the aqueous oxidation of the Ge-Si bond of Ge(OH)F2-SiH3 (a cluster model of SiGe) by HO2⁻, 3 further explicit waters, etchant at 1 mol/L, a second alternative to the lowest path found, multistep oxidation
functional: LC-ωPBE-D3(BJ)/SMD//B3LYP-D4
remark: this method missed its lab check; ωB97M-V's barriers for Ge and SiGe are far above those from measured etch rates
Gibbs energy of activation at 25 °C taken as the largest increase from the reactants or any preceding minimum: 120.8 kJ/mol

monoclinic ZrO2 (space group P21/c), Ti on Zr's site next to interstitial O, charge -1, spin 1/2, about C1 symmetry, nucleus: O with 3 Zr at 2.05 to 2.18 Å, 2.53 Å from the atom with the most spin
functional: r2SCAN on HSE06 geometries
remark: this charge is never the stable one
integrated spin magnetization in the atom's Voronoi volume: 0.038 electrons